{"compound": "KZnCoH6", "space_group": "P312", "system": "at 15 GPa", "method": "PBEsol", "crystallographic density D_x [g/cm^3]": 4.169, "average nearest-neighbour interatomic distance [Å]": 1.648, "shortest K nearest-neighbour distance [Å]": 2.395, "longest K bond length in the first coordination shell [Å]": 2.395, "volume change [%]": -28.38}
{"compound": "MgZrRuRh", "space_group": "P-43m", "method": "r²SCAN", "crystallographic density D_x [g/cm^3]": 8.220, "average nearest-neighbour interatomic distance [Å]": 2.743, "lattice constant a [Å]": 6.368}
{"compound": "Cd2Si2PAs3", "space_group": "C2", "system": "ordered P1 structure with 67% unlike-atom pairs", "method": "r²SCAN", "crystallographic density D_x [g/cm^3]": 4.795, "average nearest-neighbour interatomic distance [Å]": 2.378}
{"compound": "C3Br3N3", "space_group": "C2/c", "method": "rVV10", "crystallographic density D_x [g/cm^3]": 3.182, "average nearest-neighbour interatomic distance [Å]": 1.526, "lattice constant a [Å]": 13.07, "lattice constant b [Å]": 7.515, "unit-cell parameter c [Å]": 7.737, "β angle of the conventional unit cell [deg]": 119.2, "measured": "C3Br3N3 (Pmmn): density 2.005 g/cm³"}
{"compound": "SiO2", "space_group": "P21/c", "system": "-0.75% biaxial strain in the (100) plane", "method": "PBEsol", "crystallographic density D_x [g/cm^3]": 2.053, "average nearest-neighbour interatomic distance [Å]": 1.614, "shortest Si nearest-neighbour distance [Å]": 1.605, "longest Si bond length in the first coordination shell [Å]": 1.627, "measured": "unstrained SiO2 (phase not stated): density 2.65 g/cm³ (crystalline)"}
{"compound": "Fe3Ru2Pt4Ni3", "space_group": "P2/m", "method": "PBEsol", "remark": "not the ground state", "crystallographic density D_x [g/cm^3]": 14.34, "average nearest-neighbour interatomic distance [Å]": 2.579, "lattice constant a [Å]": 5.232, "lattice constant b [Å]": 3.746, "unit-cell parameter c [Å]": 8.108, "β angle of the conventional unit cell [deg]": 104.9}
{"compound": "Hf2Co2Cu", "space_group": "P4/mbm", "method": "r²SCAN", "crystallographic density D_x [g/cm^3]": 11.94, "average nearest-neighbour interatomic distance [Å]": 2.532, "lattice constant a [Å]": 6.749, "unit-cell parameter c [Å]": 3.287, "⟨d_NN⟩ (Cu site, 14-fold coordination) [Å]": 2.936}
{"compound": "FeMn5", "space_group": "P4/mmm", "method": "PBEsol", "remark": "doubtful", "crystallographic density D_x [g/cm^3]": 8.748, "average nearest-neighbour interatomic distance [Å]": 2.451, "lattice constant a [Å]": 2.458, "unit-cell parameter c [Å]": 10.38, "⟨d_NN⟩ (Mn site, 12-fold coordination) [Å]": 2.455}
{"compound": "SrBi2S4", "space_group": "R3m", "system": "ordered R3m structure with 20% unlike-atom pairs", "method": "r2SCAN+D3(BJ)", "crystallographic density D_x [g/cm^3]": 5.780, "average nearest-neighbour interatomic distance [Å]": 2.793}
{"compound": "ZrTaGaC", "space_group": "P-6m2", "method": "r²SCAN", "crystallographic density D_x [g/cm^3]": 9.450, "average nearest-neighbour interatomic distance [Å]": 2.393, "lattice constant a [Å]": 3.232, "unit-cell parameter c [Å]": 27.50}
{"compound": "LaCoPb", "space_group": "P4/nmm", "method": "PBEsol", "crystallographic density D_x [g/cm^3]": 9.331, "average nearest-neighbour interatomic distance [Å]": 2.803, "lattice constant a [Å]": 4.558, "unit-cell parameter c [Å]": 6.938, "⟨d_NN⟩ (Pb site, 4-fold coordination) [Å]": 2.694}
{"compound": "Mg2ScPt9", "space_group": "R-3m", "method": "PBEsol", "crystallographic density D_x [g/cm^3]": 15.01, "average nearest-neighbour interatomic distance [Å]": 2.702, "lattice constant a [Å]": 5.208, "unit-cell parameter c [Å]": 26.13, "first-shell ⟨d⟩ at the Pt site [Å]": 2.643}
{"compound": "Nb2Co3NiSi6", "space_group": "R3m", "method": "r²SCAN", "crystallographic density D_x [g/cm^3]": 5.905, "average nearest-neighbour interatomic distance [Å]": 2.312, "lattice constant a [Å]": 3.820, "unit-cell parameter c [Å]": 39.38, "⟨d_NN⟩ (Nb site, 10-fold coordination) [Å]": 2.756}
{"compound": "Mn4Fe4Ni", "space_group": "I4/mmm", "method": "PBEsol", "crystallographic density D_x [g/cm^3]": 8.709, "average nearest-neighbour interatomic distance [Å]": 2.362, "lattice constant a [Å]": 8.183, "unit-cell parameter c [Å]": 2.858, "⟨d_NN⟩ (Ni site, 8-fold coordination) [Å]": 2.442}
{"compound": "MgGeP2", "space_group": "P-4m2", "method": "r²SCAN", "crystallographic density D_x [g/cm^3]": 3.013, "average nearest-neighbour interatomic distance [Å]": 2.394, "measured": "MgGeP2 (sphalerite, F-43m): density 2.92 g/cm³ (298 K, X-ray)"}
{"compound": "Ba2SrCu3As3", "space_group": "R32", "system": "ordered R32 structure with 42% unlike-atom pairs", "method": "r²SCAN", "crystallographic density D_x [g/cm^3]": 5.936, "average nearest-neighbour interatomic distance [Å]": 2.746, "lattice constant a [Å]": 7.412, "unit-cell parameter c [Å]": 27.43}
{"compound": "ordered In0.4Ga0.6N", "space_group": "Cm", "method": "HSE06", "crystallographic density D_x [g/cm^3]": 6.542, "average nearest-neighbour interatomic distance [Å]": 1.988, "lattice constant a [Å]": 10.97, "lattice constant b [Å]": 3.307, "unit-cell parameter c [Å]": 8.155, "β angle of the conventional unit cell [deg]": 119.2}
{"compound": "BaNb3O8", "space_group": "P21/m", "method": "PBEsol", "crystallographic density D_x [g/cm^3]": 4.992, "average nearest-neighbour interatomic distance [Å]": 1.904, "lattice constant a [Å]": 8.104, "lattice constant b [Å]": 5.856, "unit-cell parameter c [Å]": 8.149, "β angle of the conventional unit cell [deg]": 110.6}
{"compound": "Ru3Cu4", "space_group": "R3m", "method": "PBEsol", "crystallographic density D_x [g/cm^3]": 10.60, "average nearest-neighbour interatomic distance [Å]": 2.554, "lattice constant a [Å]": 2.619, "unit-cell parameter c [Å]": 44.10, "⟨d_NN⟩ (Ru site, 12-fold coordination) [Å]": 2.615}
{"compound": "Pt5Rh2Al7", "space_group": "Cmmm", "method": "r²SCAN", "crystallographic density D_x [g/cm^3]": 11.58, "average nearest-neighbour interatomic distance [Å]": 2.638, "lattice constant a [Å]": 4.043, "lattice constant b [Å]": 28.32, "unit-cell parameter c [Å]": 3.433, "⟨d_NN⟩ (Rh site, 12-fold coordination) [Å]": 2.711}
{"compound": "PbZnTe2", "space_group": "P4/mmm", "method": "r²SCAN", "crystallographic density D_x [g/cm^3]": 7.391, "average nearest-neighbour interatomic distance [Å]": 3.075, "lattice constant a [Å]": 4.391, "unit-cell parameter c [Å]": 6.150, "⟨d_NN⟩ (Te site, 6-fold coordination) [Å]": 3.095}
{"compound": "Mg2Zn3Te2O3", "space_group": "P1", "method": "HSE06", "crystallographic density D_x [g/cm^3]": 5.217, "average nearest-neighbour interatomic distance [Å]": 2.124, "lattice constant a [Å]": 5.292, "lattice constant b [Å]": 6.253, "unit-cell parameter c [Å]": 6.328, "⟨d_NN⟩ (Te site, 4-fold coordination) [Å]": 2.670}
{"compound": "HfZrSnS6", "space_group": "R-3", "method": "r2SCAN+rVV10", "crystallographic density D_x [g/cm^3]": 4.676, "average nearest-neighbour interatomic distance [Å]": 2.562, "lattice constant a [Å]": 6.340, "unit-cell parameter c [Å]": 35.55, "⟨d_NN⟩ (Zr site, 6-fold coordination) [Å]": 2.571}
{"compound": "ordered Sr0.8Ca0.2Te", "space_group": "R-3m", "method": "r²SCAN", "crystallographic density D_x [g/cm^3]": 4.651, "average nearest-neighbour interatomic distance [Å]": 3.313, "lattice constant a [Å]": 4.700, "unit-cell parameter c [Å]": 57.59, "⟨d_NN⟩ (Sr site, 6-fold coordination) [Å]": 3.345}
{"compound": "Mg3Ag2P2Te", "space_group": "P4/mmm", "method": "r²SCAN", "crystallographic density D_x [g/cm^3]": 4.987, "average nearest-neighbour interatomic distance [Å]": 2.804, "lattice constant a [Å]": 4.024, "unit-cell parameter c [Å]": 9.831, "⟨d_NN⟩ (Te site, 6-fold coordination) [Å]": 2.823}
{"compound": "Sr4Ni5Pd3Sn2Ge6", "space_group": "Fmm2", "method": "r²SCAN", "crystallographic density D_x [g/cm^3]": 7.165, "average nearest-neighbour interatomic distance [Å]": 2.631, "lattice constant a [Å]": 8.646, "lattice constant b [Å]": 8.661, "unit-cell parameter c [Å]": 20.26, "first-shell ⟨d⟩ at the Ni site [Å]": 2.504}
{"compound": "Y4GeBiSe2", "space_group": "Imma", "system": "ordered Imma structure with 62% unlike-atom pairs", "method": "r²SCAN", "crystallographic density D_x [g/cm^3]": 6.204, "average nearest-neighbour interatomic distance [Å]": 2.938, "lattice constant a [Å]": 8.429, "lattice constant b [Å]": 11.95, "unit-cell parameter c [Å]": 8.452}
{"compound": "HfRu2NiGe2", "space_group": "P-4m2", "method": "PBEsol", "crystallographic density D_x [g/cm^3]": 10.96, "average nearest-neighbour interatomic distance [Å]": 2.497, "lattice constant a [Å]": 3.682, "unit-cell parameter c [Å]": 6.532, "⟨d_NN⟩ (Ru site, 9-fold coordination) [Å]": 2.664}
{"compound": "Cu3AsTe4", "space_group": "Pmn21", "method": "PBEsol", "crystallographic density D_x [g/cm^3]": 6.232, "average nearest-neighbour interatomic distance [Å]": 2.533, "lattice constant a [Å]": 8.367, "lattice constant b [Å]": 7.161, "unit-cell parameter c [Å]": 6.902, "⟨d_NN⟩ (Te site, 4-fold coordination) [Å]": 2.564}
{"compound": "AgInCdSiSe4", "space_group": "I-4", "method": "PBEsol", "crystallographic density D_x [g/cm^3]": 5.030, "average nearest-neighbour interatomic distance [Å]": 2.622, "lattice constant a [Å]": 6.074, "unit-cell parameter c [Å]": 12.15, "⟨d_NN⟩ (In site, 4-fold coordination) [Å]": 2.619}
{"compound": "FePt", "space_group": "Pm-3m", "method": "PBEsol", "remark": "not the ground state", "crystallographic density D_x [g/cm^3]": 15.12, "average nearest-neighbour interatomic distance [Å]": 2.616, "lattice constant a [Å]": 3.020, "⟨d_NN⟩ (Pt site, 8-fold coordination) [Å]": 2.616, "measured": "FePt (tetraferroplatinum, P4/mmm): density 15.07 g/cm³"}
{"compound": "Hf2TiRuO8", "space_group": "C2/m", "method": "r²SCAN", "crystallographic density D_x [g/cm^3]": 7.609, "average nearest-neighbour interatomic distance [Å]": 1.983, "lattice constant a [Å]": 9.381, "lattice constant b [Å]": 6.284, "unit-cell parameter c [Å]": 4.693, "β angle of the conventional unit cell [deg]": 90.65}